Computed values

RhCo3Pt2 (P2/m)
functional: PET-OMat-S (machine-learned potential)
lowest zone-center optical phonon frequency (negative if imaginary): 67.92 cm^-1

CrB-type TaB, -0.75% uniaxial strain along [001]
functional: DFT-r2SCAN
remark: without LO-TO splitting
highest optical phonon frequency at Γ: 632 cm^-1

Ta<sub>3</sub>NbW<sub>2</sub>Mo<sub>2</sub> (Pmm2)
functional: vdW-DF-cx
remark: doubtful: it includes the strain energy of another functional's geometry
ΔH<sub>f</sub>: -0.1 eV per atom

CdHg<sub>2</sub>BeS<sub>4</sub> (Cm)
functional: DFT-HSE06
average Be-site bond length (4 nearest neighbors): 2.192 Å

CuGaW<sub>2</sub>O<sub>6</sub> (R3)
functional: rev-vdW-DF2
electronic density of states near the Fermi level (within about 0.2 eV): 0.523 states/eV per atom

SrMgPt<sub>2</sub>Al (I-4m2)
functional: SevenNet-0 (machine-learned potential)
lowest zone-center optical phonon frequency (negative if imaginary): 67.22 cm^-1

Sc<sub>2</sub>ZrIn (Pmm2)
functional: HISS
electronic density of states near the Fermi level (within about 0.2 eV): 0.421 states/eV per atom
mean Fermi speed: 3.547 10⁵ m/s

Sc<sub>2</sub>S (P-3m1)
functional: DFT-r2SCAN
electronic density of states near the Fermi level (within about 0.2 eV): 0.999 states/eV per atom
mean Fermi speed: 2.403 10⁵ m/s